compound	case	method	remark	result
a free-standing (100) film of 8 cation layers cut from tetragonal (P42/nmc) ZrO2	indexed on a 3.6 × 3.6 × 5.2 Å cell, with 3 NH3 taken up on each face per 37 Å² cell	one-shot HSE06 on r2SCAN+rVV10 orbitals and geometries	not checked against measurements; rough, as the bare film leaves this phase	adsorption energy per NH3 relative to the bare film (negative if favorable) -0.609 eV
amorphous HfO2 with 6.7 OH/nm²	reaction O-H* + SiMe3(NEt2) → O-SiMe3* + HNEt2 (SiMe3(NEt2) = (diethylamino)trimethylsilane), at a gas pressure of 10 Pa, in a 1.19 nm² simulation cell	transition-state theory on optB88-vdW//r2SCAN+rVV10	r2SCAN+rVV10 missed its lab check on sticking probabilities; one patch of a glass that a learned potential made; the saddle covers only part of the step	log10(net TOF / s⁻¹) at 150 °C, without competing reactions -0.9; log10(net TOF / s⁻¹) at 250 °C, without competing reactions -1.6; log10(net TOF / s⁻¹) at 350 °C, without competing reactions -2.0; log10(net TOF / s⁻¹) at 450 °C, without competing reactions -2.2
(0001)-oriented α-quartz (SiO2) with surface fluorine at an areal density of 9.7 atoms/nm²	etch step (*O)SiF3 + HF(g) + HF(g) → *OH + HF(g) + SiF4(g) (HF breaking the last Si-O back bond, with a second HF as the proton's relay; once the site has reacted with 1 HF), A_cell = 1.44 nm²	HSE06-D3(BJ)//r2SCAN+rVV10 with a ωB97M-V cluster correction	r2SCAN+rVV10 missed its lab check on barriers; a higher saddle may lie on the way; the saddle covers only a later part of the step	relative TS energy (separated reactants = 0) 0.85 eV
Sn-alloyed polar Pca2₁ ZrO2 with Sn on 25% of cation sites	zero pressure, one Zr24Sn8O64 SQS	r2SCAN+rVV10	not checked against measurements	unit-cell parameter a 5.336 angstrom; b lattice parameter 5.039 angstrom; c-axis lattice constant 5.098 angstrom